Calculated properties

manganese aluminium boride MAB phase(100) slab, film 7.2 angstroms in thickness by PBEsol -> mean distance to the nearest neighbour 2.002 Å, distance between the film's outermost nuclei 5.868 Å, shortest distance between two atoms 1.752 Å
TaWO4(100) slab (Cmmm), film 10.5 angstroms in thickness by PBEsol -> mean distance to the nearest neighbour 1.970 Å, distance between the film's outermost nuclei 9.816 Å, shortest distance between two atoms 1.872 Å
Fe5Co4Ni(110) slab (P4/mmm), film 4.0 angstroms in thickness by PBEsol -> mean distance to the nearest neighbour 2.336 Å, distance between the film's outermost nuclei 2.090 Å, shortest distance between two atoms 2.332 Å
RuIr(11-20) slab (R-3m), film 5.4 angstroms in thickness by PBEsol -> mean distance to the nearest neighbour 2.534 Å, distance between the film's outermost nuclei 3.682 Å, shortest distance between two atoms 2.527 Å
baddeleyite-type titanium(IV) oxide(001) slab, film 10.0 angstroms in thickness by r2SCAN -> mean distance to the nearest neighbour 1.842 Å, distance between the film's outermost nuclei 9.424 Å, shortest distance between two atoms 1.787 Å
pyrite-type palladium diselenide(001) slab, film 9.5 angstroms in thickness by PBEsol -> mean distance to the nearest neighbour 2.451 Å, distance between the film's outermost nuclei 7.707 Å, shortest distance between two atoms 2.387 Å
L12 Zr3Al(111) slab, film 10.1 angstroms in thickness by PBE -> mean distance to the nearest neighbour 3.013 Å, distance between the film's outermost nuclei 7.550 Å, shortest distance between two atoms 2.981 Å
SnSb (tin antimonide), (001) thin film, ~9 Å thick, outermost Sn replaced by Ga by PBEsol -> mean distance to the nearest neighbour 2.857 Å, height between the outermost atoms 5.898 Å, distance from a replaced site to the nearest atom of the rest of the film 2.765 Å
HfVGe, (001) film, about 7 Å thick (on the ordered crystal's own axes), with Ga for the outermost Ge by PBE -> mean distance to the nearest neighbour 2.658 Å, height between the outermost atoms 4.758 Å, distance from a replaced site to the nearest atom of the rest of the film 2.671 Å
face-centered cubic copper(111) slab, film 4.2 angstroms in thickness by PBE -> mean distance to the nearest neighbour 2.564 Å, distance between the film's outermost nuclei 2.092 Å, shortest distance between two atoms 2.564 Å
In2GaP3(100) slab (I-4m2), film 8.2 angstroms in thickness by PBE -> mean distance to the nearest neighbour 2.466 Å, distance between the film's outermost nuclei 6.714 Å, shortest distance between two atoms 2.360 Å
ordered Hf0.25Zr0.75N(11-20) slab (P-6m2), film 4.7 angstroms in thickness by PBEsol -> mean distance to the nearest neighbour 2.107 Å, distance between the film's outermost nuclei 3.011 Å, shortest distance between two atoms 2.045 Å
ThCu2Ge2(100) slab (I4/mmm), film 4.1 angstroms in thickness by PBEsol -> mean distance to the nearest neighbour 2.501 Å, distance between the film's outermost nuclei 2.330 Å, shortest distance between two atoms 2.362 Å
Fe3Co2Ni(11-20) slab (P-3m1), film 6.0 angstroms in thickness by PBE -> mean distance to the nearest neighbour 2.415 Å, distance between the film's outermost nuclei 4.124 Å, shortest distance between two atoms 2.357 Å
TaWSi4(010) slab (Cmmm), film 12.0 angstroms in thickness by PBEsol -> mean distance to the nearest neighbour 2.559 Å, distance between the film's outermost nuclei 10.36 Å, shortest distance between two atoms 2.533 Å
MgIn2(010) slab (C2/m), film 10.8 angstroms in thickness by PBEsol -> mean distance to the nearest neighbour 3.187 Å, distance between the film's outermost nuclei 9.010 Å, shortest distance between two atoms 3.155 Å
GeSiCSn (P3m1), (11-20) surface, 5.6 Å film by PBE -> mean distance to the nearest neighbour 2.064 Å, distance between the film's outermost nuclei 4.731 Å, shortest distance between two atoms 1.779 Å
HfSn3S8 (C2/m), sheet, 2 layers by r2SCAN+D3(BJ) -> mean distance to the nearest neighbour 2.555 Å, height between the outermost atoms 8.921 Å, mean spacing of the layers 5.975 Å
B2 CoTi(110) slab, film 16.9 angstroms in thickness by PBE -> mean distance to the nearest neighbour 2.531 Å, distance between the film's outermost nuclei 14.86 Å, shortest distance between two atoms 2.377 Å
MgS2(11-20) slab (R-3m), film 21.9 angstroms in thickness by r2SCAN -> mean distance to the nearest neighbour 2.244 Å, distance between the film's outermost nuclei 19.79 Å, shortest distance between two atoms 2.078 Å
ordered MoTe0.25Se0.25S1.5, two-dimensional structure by PBEsol -> mean distance to the nearest neighbour 2.425 Å, height between the outermost atoms 3.667 Å, lattice constant a 6.377 Å, lattice constant b 11.05 Å, mean distance from Se to its 3 nearest neighbours 2.522 Å, mean distance from Te to its 3 nearest neighbours 2.697 Å
SnC (tin monocarbide) (Pnnm), (001)-oriented surface, film 5.3 angstroms in thickness by PBEsol -> mean distance to the nearest neighbour 1.804 Å, distance between the film's outermost nuclei 3.855 Å, shortest distance between two atoms 1.314 Å
SrAlGe(11-20) slab (P-6m2), film 12.9 angstroms in thickness by r2SCAN -> mean distance to the nearest neighbour 2.782 Å, distance between the film's outermost nuclei 11.34 Å, shortest distance between two atoms 2.446 Å
HgAs2O6(11-20) slab (P-31m), film 7.4 angstroms in thickness by PBE -> mean distance to the nearest neighbour 1.843 Å, distance between the film's outermost nuclei 7.723 Å, shortest distance between two atoms 1.751 Å